Crystal  System  Theory  Remark  Result
La on the Hf sublattice at the 180° domain boundary on (010) in polar orthorhombic HfO2 (Pca2_1, No. 29)  tetragonal pattern preserved, polar layers aligned, ε = -2% biaxial ⊥ polar axis, q = -1, site (0, 0, 0) in the non-polar parent cell, 52 Å² of wall per defect  HSE06 on r2SCAN+rVV10 geometries  not checked against measurements; the wall slides freely from some places; uncorrected for its images' field, which can attract the wall  binding energy to the wall (positive if they attract) 0.347 eV
Al on the Hf sublattice at the 180° domain boundary on (010) in polar orthorhombic HfO2 (Pca2_1, No. 29)  tetragonal pattern preserved, polar layers aligned, ε = +1% biaxial ⊥ polar axis, q = -1, site (0, 0, 0) in the non-polar parent cell, 53 Å² of wall per defect  HSE06 on r2SCAN+rVV10 geometries  not checked against measurements; uncorrected for its images' field, which can attract the wall  binding energy to the wall (positive if they attract) 0.546 eV; size of its energy difference between the two domains 0.001 eV
lead substituting for barium at the 180-degree domain wall on (100) in tetragonal BaTiO3  coherently strained on SrTiO3, defect in the 0 charge state at (0, 0, 0) of the non-polar reference cell, areal defect density on the wall 1/65 Å⁻²  PBEsol on r2SCAN+rVV10 geometries  not checked against measurements; the defect partly reverses its neighbours  binding energy to the wall (positive if they attract) 0.000 eV; size of its energy difference between the two domains 0.000 eV
proton bound to O at the head-to-tail 90° domain wall on (101) in tetragonal PbTiO3  net defect charge +1, site x = 0, y = 0.5, z = 0.5 in the nonpolar parent's cell, 89 Å² of domain boundary per defect  r2SCAN+rVV10  not checked against measurements; the periodic cell distorts the wall's potential step; uncorrected for its images' field, which can attract the wall  binding energy to the wall (positive if they attract) 0.089 eV; size of its energy difference between the two domains 0.028 eV